- Nb2BAs (space group P63/mmc): linear response in PBEsol electron-phonon coupling λ 0.30
- MgPdH (space group P4/mmm): linear response in r2SCAN electron-phonon coupling λ 0.46